Simulation summary

Calculations on AuIBr3 in P1 with r2SCAN+rVV10 yield a DOS(E$_{F}$) of 0.086 per eV per atom.